First-principles data

According to r²SCAN+rVV10, the ligand transfer O* + COF2 → O-COF* + F*, which hands F to a top In atom (originally bonded to 5 O) on bare (111) facet of bixbyite-structured In<sub>2</sub>O<sub>3</sub> (1.78 nm² surface cell) (remark: not checked against measurements; a barrierless path may exist; a higher saddle may lie on the way; the saddle covers only a later part of the step) has an intrinsic activation energy (relative to the adsorbed reactant) of 0.05 eV and a transition-state energy vs. reactants at infinite separation of -1.47 eV.
At the rev-vdW-DF2//r²SCAN+rVV10 level, the etch step (*GeCl)(*Si)2SiCl + HCl(g) → (*GeCl)(*Si)SiCl2 + *SiH (HCl breaking the Si-Si back bond) on (2×1)-reconstructed Si<sub>0.5</sub>Ge<sub>0.5</sub>(100) surface with each dimer atom terminated by one chlorine atom (attack on the 2.36 Å bond of Si, initial distances to Cl, Si, Si and Ge of 2.05, 2.34, 2.36 and 2.47 Å respectively, 1.22 nm² slab cell) (remark: r2SCAN+rVV10 missed its lab check on barriers; one random arrangement of the alloy) shows an energy barrier from the adsorbed reactants to the transition state of 1.47 eV, a relative TS energy (separated reactants = 0) of 1.32 eV, a reverse activation barrier of 1.40 eV and an overall activation barrier ΔE‡ (largest uphill difference between any state and a subsequent one) of 1.47 eV.
According to rev-vdW-DF2//r²SCAN+rVV10, the reaction O-H* + SiH3(NiPr2) → O-SiH3* + HNiPr2 (first ligand exchange) on hydroxylated wurtzite ZnO(10-10), with 3.0 terminal OH, 3.0 bridging OH and 3.0 H2O per nm² (1.34 nm² cell) (remark: r2SCAN+rVV10 missed its lab check on barriers; a higher saddle may lie on the way; a lower path may exist; the saddle covers only a later part of the step; the saddle may be that of another motion) has a reaction barrier, largest energy increase from a minimum to a saddle of 0.27 eV and a saddle-point energy relative to the separated reactants of -0.32 eV.
According to rev-vdW-DF2 on r²SCAN+rVV10 geometries, the reaction Si-H + NH3 → Si-NH2 + H2 of one molecule with one Si-H bond in H<sub>12</sub>Si<sub>108</sub> model of a-Si:H with 10% H (one 1.51 Å Si–H bond chosen for a low-energy product, attacked Si bonded to 1 H and 3 Si, leaving H bonded to 1 Si) (remark: barely checked against measurements; a learned potential made the glass; probably about 0.2 eV too low, to judge by coupled cluster on molecules; the highest of 2 saddles) has an activation energy E<sub>a</sub> from the lowest-energy pre-reaction state at the bond of 0.68 eV.
At the RPBE//r²SCAN+rVV10 level, the etch step (*Ge)2(*GeBr)GeBr + Br(g) → Ge-Br-Ge, with the radical bridging the two atoms whose bond has parted (Br• breaking the Ge-Ge dimer bond) on germanium (100)-(2×1) with a single bromine on each dimer atom (1.28 nm² surface cell) (remark: r2SCAN+rVV10 missed its lab check on barriers; a barrierless path may exist; semilocal DFT tends to lower or remove radicals' barriers; the saddle may be that of another motion) shows an activation barrier relative to the initial state of 0.51 eV, a reverse barrier from an intermediate of 0.47 eV and an E<sub>a</sub>,overall (largest rise from any state to a later one) of 0.51 eV.
At the RPBE//r²SCAN+rVV10 level, the etch step *ZrCl + *O + HCl(g) → *ZrCl-Cl + *O-H, where Cl is shared with Zr (HCl splitting its H-Cl bond; once the site has reacted with 1 HCl) on clean (-111)-oriented slab of monoclinic ZrO<sub>2</sub> (1.33 nm² surface cell) (remark: not checked against measurements; a barrierless path may exist; a higher saddle may lie on the way; no saddle was found) shows an activation barrier relative to the initial state of 0.62 eV.
At the ωB97M-V//r²SCAN+rVV10 level, the ligand transfer F* + SiCl2(CH3)2 → Cl* + SiFCl(CH3)2, which hands Cl to a top Ga atom (originally bonded to 5 F) on amorphous GaF3 (1.39 nm² cell) (remark: r2SCAN+rVV10 missed its lab check on barriers; one site of one small amorphous model) shows an intrinsic activation energy (relative to the adsorbed reactant) of 0.30 eV, a transition-state energy vs. reactants at infinite separation of -0.31 eV and a backward barrier from the adsorbed product state of 0.96 eV.
According to rev-vdW-DF2//r²SCAN+rVV10, the reaction SiH2CH3* + H* → SiH2* + CH4(g) (elimination from an adsorbed fragment; the group's CH3 leaves with the other site's H) at two neighbouring rebonded atoms at a step's foot (Si-SiH2CH3 and Si-H) on otherwise hydrogen-terminated Si(001) 2x1 surface with rebonded SB-type steps (4.73 nm² surface cell) (remark: not checked against measurements) has an activation barrier from the start of the path of 2.76 eV.
According to RPBE//r²SCAN+rVV10, the reaction Al(CH3)3(g) → Al(CH3)2* + CH3* (dissociative adsorption) at the two atoms of one dimer (bare As and bare As) on clean InAs(001)-β2(2×4) (the dimer is a top one, 2.96 nm² cell) (remark: r2SCAN+rVV10 missed its lab check on barriers) has an activation barrier from the adsorbed state of 1.09 eV, a saddle-point energy relative to the separated reactants of 1.14 eV, a barrier for the reverse reaction of 0.47 eV and an E<sub>a</sub>,overall (largest energy increase from any state to a later one) of 1.14 eV.
At the r²SCAN+rVV10 level, the etch step (*N)(*O)2SiF + H2O(g) → (*O)2SiF(OH) + *NH (H2O breaking the Si-N back bond) on a-Si<sub>2</sub>N<sub>2</sub>O (1.7 NH<sub>2</sub> nm⁻², 3.4 OH nm⁻², 3.4 NH nm⁻²) (Si site, starting neighbours F 1.59 Å, O 1.62 Å, O 1.62 Å, N 1.70 Å, the 1.70 Å bond breaks, 1.18 nm² surface cell) (remark: this method missed its lab check on barriers; a lower path may exist; its edge-sharing tetrahedra may be unusually reactive; one patch of a glass that a learned potential made; one site of one small amorphous model; the path runs on past a lower adduct; the surface is metastable, as it has a lower form) shows an energy barrier from the adsorbed reactants to the transition state of 1.60 eV, a relative TS energy (separated reactants = 0) of 0.75 eV and a reverse barrier from an intermediate of 1.20 eV.
According to HSE06-D3(BJ)//r²SCAN+rVV10 with a ωB97M-V cluster correction, the etch step (*O)SiF3 + HF(g) + HF(g) → *OH + HF(g) + SiF4(g) (HF breaking the last Si-O back bond, with a second HF as the proton's relay; once the site has reacted with 2 HF) on (10-10) face of α-quartz SiO<sub>2</sub> carrying 7.6 vicinal silanol groups per nm² (1.31 nm² surface cell) (remark: r2SCAN+rVV10 missed its lab check on barriers; a higher saddle may lie on the way; the saddle covers only a later part of the step) has an energy barrier from the adsorbed reactants to the transition state of 1.61 eV and a relative TS energy (separated reactants = 0) of 0.52 eV.
According to rev-vdW-DF2//r²SCAN+rVV10, the etch step (*N)SiF3 + HF(g) → *NH + SiF4(g) (HF breaking the last Si-N back bond; once the site has reacted with 2 HF; the site also has a dative bond to *NH2) on β-Si<sub>3</sub>N<sub>4</sub>(10-10) surface with 4.5 NH<sub>2</sub> groups and 4.5 NH groups per nm² (1.32 nm² surface cell) (remark: r2SCAN+rVV10 missed its lab check on barriers) has an energy barrier from the adsorbed reactants to the transition state of 1.13 eV, a relative TS energy (separated reactants = 0) of 0.33 eV and a backward barrier from the surface-bound products of 1.66 eV.